First-principles data

crystal & system & theory & remark & log10 of the uptake rate ratio, TiN(100) versus SiO$_{2}$, 250 °C & log10 of the uptake rate ratio, TiN(100) versus SiO$_{2}$, 400 °C & log10 of the uptake rate ratio, TiN(100) versus SiO$_{2}$, 550 °C \\
\hline
clean TiN(100) vs. a-SiO$_{2}$ with 4.1 OH/nm² & initial uptake of WCl5 after the inhibitor acetylacetone (enol) (100 Pa; a layer with a one-molecule gap in each cell wherever it stays), precursor partial pressure 10 Pa & transition-state theory on rev-vdW-DF2//r2SCAN+rVV10 (no better than guessing on published processes) & this method missed its lab check on sticking probabilities; first steps on ideal surfaces, not a film's selectivity; one patch of a glass that a learned potential made; the slab has a lower form; this approach missed its lab check on selectivity; uptake on TiN(100) may be too high & 1.3 & 2.0 & 2.3 \\